carbon dioxide (CO₂) [Pnma], Pnma symmetry before optimization by RPA@r²SCAN => formation energy -1.37 eV atom⁻¹
ordered InAs₀.₅P₀.₅ [Imm2] by DFT (PBEsol) => formation energy -0.04 eV atom⁻¹
NaSbTe₂ [P1], P1 atomic arrangement with 58% mixed pairs by PET-OMat-S (machine-learned potential) => formation energy -0.44 eV atom⁻¹
MoPd5 [Cmmm] by MACE-MPA-0 (machine-learned potential) => formation energy -0.07 eV atom⁻¹